Calculated properties

Within r2SCAN+U, ZnMnGeO₄ (Pnma) is found to have a maximum local magnetic moment of 4.23 μ_B, a μ_0M_s of 0.00 T and a FM stabilisation energy against the most favourable competing order of -15 meV per magnetic atom.
NaFe2S3 (P21/m) was studied in r2SCAN meta-GGA, where its maximum local magnetic moment equals 3.08 μ_B, its μ_0M_s equals 0.00 T and its FM stabilisation energy against the most favourable competing order equals -514 meV per magnetic atom.
Within DFT (PBE), La₅As₂Te (I4/mcm) is found to have a maximum local magnetic moment of 0.06 μ_B, a μ_0M_s of 0.04 T and an abs(P(E_F)) of 12 %.
Within r2SCAN+U, Li₂CoFe₃O₆ (C2) is found to have a maximum local magnetic moment of 3.96 μ_B, a μ_0M_s of 0.00 T and a FM stabilisation energy against the most favourable competing order of -35 meV per magnetic atom.
GdB₂ (Fd3̄m) was studied in r2SCAN meta-GGA, where its maximum local magnetic moment equals 7.01 μ_B, its μ_0M_s equals 2.32 T, its abs(P(E_F)) equals 22 % and its FM stabilisation energy against the most favourable competing order equals 6 meV per magnetic atom.
Within r2SCAN meta-GGA, KMn₃O₆ (P2/m) is found to have a maximum local magnetic moment of 3.18 μ_B, a μ_0M_s of 0.00 T and a FM stabilisation energy against the most favourable competing order of -12 meV per magnetic atom.
Within r2SCAN+U, FeTiO3 (C2) is found to have a maximum local magnetic moment of 3.37 μ_B, a μ_0M_s of 0.00 T and a FM stabilisation energy against the most favourable competing order of -23 meV per magnetic atom. Experimentally, FeTiO3 (R-3) has an ordered moment of 4 μB (for Fe, approximate, neutron diffraction).
K₄Ni₃F₁₁ (Cmmm) was studied in r2SCAN+U, where its maximum local magnetic moment equals 1.68 μ_B, its μ_0M_s equals 0.00 T and its FM stabilisation energy against the most favourable competing order equals -35 meV per magnetic atom.